Computed values

Cu3NiTe2Se2 in Cmm2, no. 35 / MACE-MPA-0 (machine-learned potential) / bulk modulus K 19 GPa
Ga2Al3O8 in C2/m, no. 12 / DFT-PBEsol / bulk modulus K 181 GPa